[a hydrogen-like model (on r2SCAN's band mass)] Ba4Zn4Ge19 (space group R3c), P on Ge's site (remark: a hydrogen-like estimate): P donor ionization energy = 0.01 eV, energy separation between the deepest defect level and the nearest band edge = 0.01 eV